Computed values

Calculations on an O vacancy near the interface of SiO2 on the polar faces of 4H-SiC (0.7 Å into the amorphous SiO2 from interface 2, the C face, (000-1), of 4H-SiC against SiO2, at a site bonded to 1 C + 1 Si) with HSE06 (remark: one site in one model; one charge is only metastable; this method missed its lab check; includes rebonding) yield a vertical -1-to-0 level measured from the valence band maximum of 4H-SiC of 2.34 eV, a Franck-Condon shift in the final state of the -1 → 0 charge transition of 1.63 eV and a mass-weighted displacement ΔQ between charge states 0 and -1 of 5.2 amu^½ Å.